Computed values

## monoclinic Cs2SrSn2Se4(0 1 0) surface [C2/m], 6.3 Å thick
HSE06 hybrid DFT results
remark: doubtful: the cells may differ in a second way, such as a distortion that only some of them made, so their differences needn't come from the stated change
surface formation energy: 0.31 J/m^2

## CsKNa2Te2 [P-3m1]
MS-PBEl results
remark: doubtful: it includes the strain energy of another functional's geometry
E_form: -1.04 eV atom⁻¹

## orthorhombic HfTi3Ga2(1 1 0) surface [Pmc21], 9.5 Å thick
HSE06 hybrid DFT results
WF: 3.33 eV

## rhombohedral Rh2Co5 [R-3m]
DFT (PBEsol) results
remark: doubtful
spin polarisation in the vicinity of the Fermi level: -30.48 %

## monoclinic Ta3MoAs3P [Cm], point defect Va_{Ta}^{×} (site 1 of 3), supercell of 24 atoms
r2SCAN meta-GGA results
mean radial shift ⟨Δr⟩ of the defect's first neighbours (negative if inward): -0.070 Å
largest atomic shift in the host crystal: 0.129 Å

## RbSrCl3 [Pnma], (001) surface, 7.6 Å film
SOGGA results
remark: doubtful: it includes the strain energy of another functional's geometry
surface formation energy: 0.25 J/m^2

## monoclinic CsAuCdSe2 [C2/m]
DD-r2SCANH+SOC results
calculated largest gap near EF: 3.295 eV
calculated HOMO-LUMO energy gap ΔEHL: 3.295 eV

## Rh5NiS8 [I-4m2], neutral S vacancy (next to 4 Rh), 28-atom cell, from the pure elements
HSE06 hybrid DFT results
remark: doubtful: it includes the strain energy of another functional's geometry
energy of formation: 2.38 eV